First-principles data

Within PBEsol, CuLiO2 (space group P3m1) (+1.8% shear strain between [11-20] and [0001]) (remark: doubtful: the cell may not be fully relaxed) is found to have a nearest-neighbor distance averaged over all atoms of 1.926 angstrom, a minimum first-shell coordination distance d_min of Cu of 1.937 angstrom and a distance from Cu to its farthest first-shell neighbor of 2.056 angstrom.

InCr2 (space group I4/mmm) (+5.4% shear strain between [100] and [001]) was studied in r²SCAN, where its nearest-neighbor distance averaged over all atoms equals 2.466 angstrom, its minimum first-shell coordination distance d_min of Cr equals 2.312 angstrom and its distance from Cr to its farthest first-shell neighbor equals 2.446 angstrom.

Within r²SCAN, SnCd2Pb2Te5 (space group R3m) (+1.5% biaxial strain in the (0001) plane, other dimensions held) is found to have a nearest-neighbor distance averaged over all atoms of 3.173 angstrom, a minimum first-shell coordination distance d_min of Pb of 3.262 angstrom and a distance from Pb to its farthest first-shell neighbor of 3.274 angstrom.

Within PBEsol, nitratine (NaNO3) (space group R-3c) (+2.4% biaxial strain in the (0001) plane, other dimensions held) is found to have a nearest-neighbor distance averaged over all atoms of 1.500 angstrom, a minimum first-shell coordination distance d_min of O of 1.263 angstrom and a distance from O to its farthest first-shell neighbor of 1.263 angstrom.

ordered Sn0.5Ge0.25Si0.25 (space group Pm) (+3.6% shear strain between [010] and [100]) was studied in PBE, where its nearest-neighbor distance averaged over all atoms equals 2.547 angstrom, its minimum first-shell coordination distance d_min of Sn equals 2.616 angstrom and its distance from Sn to its farthest first-shell neighbor equals 2.893 angstrom.

Within LDA, In2GaP3 (space group I-4m2) (on the lattice of In2GaAs3) is found to have a nearest-neighbor distance averaged over all atoms of 2.532 angstrom and a mean distance between the phosphorus site and the 4 closest atoms of 2.555 angstrom.

Ge2SiC (space group P-4m2) (+2% biaxial strain in the (100) plane, other dimensions held) was studied in r²SCAN, where its nearest-neighbor distance averaged over all atoms equals 2.174 angstrom, its minimum first-shell coordination distance d_min of Ge equals 2.109 angstrom and its distance from Ge to its farthest first-shell neighbor equals 2.355 angstrom.

ordered RuSn0.25Si0.75 (space group R3) (on the lattice of Ru4GeSi3) was studied in r²SCAN, where its nearest-neighbor distance averaged over all atoms equals 2.410 angstrom and its mean distance between the tin site and the 13 closest atoms equals 2.760 angstrom.

Within PBEsol, CuIr2 (space group I4/mcm) (on the lattice of Co2Cu) is found to have a nearest-neighbor distance averaged over all atoms of 2.333 angstrom and a mean distance between the iridium site and the 5 closest atoms of 2.380 angstrom.

Within PBEsol, TaNbO5 (space group P2/m) (-1.5% biaxial strain in the (010) plane, other dimensions held) is found to have a nearest-neighbor distance averaged over all atoms of 1.938 angstrom, a minimum first-shell coordination distance d_min of Ta of 1.917 angstrom and a distance from Ta to its farthest first-shell neighbor of 2.033 angstrom.

A sheet of HfTaSn2S8 (+0.75% biaxial strain in its plane) was studied in PBEsol, where its nearest-neighbor distance averaged over all atoms equals 2.506 angstrom, its thickness t measured between outermost atomic centres equals 2.999 angstrom, its minimum first-shell coordination distance d_min of Hf equals 2.531 angstrom and its distance from Hf to its farthest first-shell neighbor equals 2.572 angstrom.

Within PBEsol, RuCoNiSi6 (space group P3m1) (+6.75% shear strain between [0001] and [1-100]) is found to have a nearest-neighbor distance averaged over all atoms of 2.308 angstrom, a minimum first-shell coordination distance d_min of Co of 2.266 angstrom and a distance from Co to its farthest first-shell neighbor of 2.368 angstrom.

A sheet of TaHf3Se8 was studied in PBEsol, where its nearest-neighbor distance averaged over all atoms equals 2.617 angstrom, its thickness t measured between outermost atomic centres equals 3.218 angstrom, its a-axis lattice constant equals 7.261 angstrom and its mean distance between the tantalum site and the 6 closest atoms equals 2.599 angstrom.

IrCdSr3O6 (space group R-3c) (+1.6% biaxial strain in the (0001) plane, other dimensions held) was studied in LDA, where its nearest-neighbor distance averaged over all atoms equals 2.174 angstrom, its minimum first-shell coordination distance d_min of O equals 2.010 angstrom and its distance from O to its farthest first-shell neighbor equals 2.010 angstrom.

Within PBEsol, ordered Sc2Se1.5Te1.5 (space group C2) (+1.2% shear strain between [010] and [001]) is found to have a nearest-neighbor distance averaged over all atoms of 2.713 angstrom, a minimum first-shell coordination distance d_min of Te of 2.833 angstrom and a distance from Te to its farthest first-shell neighbor of 2.941 angstrom.

Within PBEsol, a sheet of NbW2S6 (+2% biaxial strain in its plane) is found to have a nearest-neighbor distance averaged over all atoms of 2.414 angstrom, a thickness t measured between outermost atomic centres of 3.083 angstrom, a minimum first-shell coordination distance d_min of W of 2.406 angstrom and a distance from W to its farthest first-shell neighbor of 2.419 angstrom.